Simulation summary

Calculations on SiGe2N4 [P2_1/m] (under +6.75% shear between [001] and [010]) with MS2 yield a conduction-band effective mass of 0.31 mₑ. With PBEsol, we obtain for CaCN2 [R-3m] (+0.5% biaxial strain parallel to (0001)) a conduction-band effective mass of 0.60 mₑ. Calculations on chalcopyrite AgGaSe2 with r²SCAN yield a conduction-band effective mass of 0.09 mₑ. Calculations on YAlO3 [R-3c] with PBE yield a conduction-band effective mass of 1.07 mₑ.